At the rev-vdW-DF2//r2SCAN+rVV10 level, TiCp(OMe)3 adsorbed on hydroxylated α-Al2O3(0001), with 15.3 bridging OH per nm² (associative (non-dissociative) adsorption at 0.73 nm⁻²) (remark: not checked against measurements) shows an adsorption energy E_ads (negative = exothermic) of -0.89 eV. According to r2SCAN+rVV10, Ge(100)-(2×1) with one H on each dimer atom and adsorbed C2H6 (associative (non-dissociative) adsorption at 0.78 nm⁻²) (remark: not checked against measurements) has an adsorption energy E_ads (negative = exothermic) of -0.19 eV. At the optB88-vdW//rev-vdW-DF2 level, O2(ads) on Si-terminated TiSi2(111), C54 phase (remark: the same calculation in rev-vdW-DF2 missed its lab check; some starts fell apart, so it may be short-lived) shows an E_ads (negative if bound) of -2.54 eV and an energy of formation from H2O(g) and H2(g) of 2.23 eV. According to ωB97M-V//r2SCAN+rVV10, CF2 on 2×1-reconstructed Si0.5Ge0.5(100) with both atoms of each dimer capped by one Cl (associative (non-dissociative) adsorption at 0.82 nm⁻²) (remark: not checked against measurements; one random arrangement of the alloy; at best metastable, as a reacted form is lower in r2SCAN+rVV10) has an adsorption energy E_ads (negative = exothermic) of -0.16 eV.